Computed values

- tetragonal Ni2HfSi3 in P-4m2: HISS (remark: without LO-TO splitting) highest Γ-point phonon frequency 390 cm-1
- Sr4Te2BrCl3 in Cm: r2SCAN+rVV10 atomic volume 32 Å³/atom
- cubic Ge3As4 in P-43m: HSE06 (remark: doubtful: it includes the strain energy of another functional's geometry) ΔHf 0.0 eV atom⁻¹
- Rb3KI4 in Cmmm: r2SCANh calculated minimum direct band gap 5.001 eV
- tetragonal RbBrF in I4/mmm: r²SCAN hole eff. mass (directional harmonic avg.) 2.158 m₀
- Na3TaSe3S in Cm: r²SCAN average electron effective mass 1.10 m₀
- Mg2AlGa3O8 in R-3m, +1.5% shear strain between [11-20] and [1-100]: r²SCAN ε(0) 9
- rhombohedral In2Ir3Zr2 in R-3m: optB88-vdW density of states N(E) averaged over approximately EF ± 0.2 eV 0.346 states/eV per atom
- Cd2HgZn3S6 in P3m1: optB86b-vdW calculated minimum direct band gap 0.764 eV
- tetragonal MgGeSb2 in I-42d: LDA calculated energy gap 0.2 eV
- hexagonal PdLaSi in P6_3/mmc: PBEsol resistivity–mean free path product in the basal plane 9.525 10⁻¹⁶ Ω m², ρλ along the c-axis 25.73 10⁻¹⁶ Ω m², νH 0.358, longitudinal wave velocity of the polycrystalline aggregate 4.501 km/s, polycrystalline shear wave velocity 2.119 km/s, ΘD (elastic) 254.4 K
- AlNbO4 in Cmmm, -3% uniaxial strain along [100]: MACE-MPA-0+D3(BJ) (machine-learned potential) elastic strain energy 15.26 meV per atom, longitudinal stress in uniaxial tension (+) or compression (−) -15.88 GPa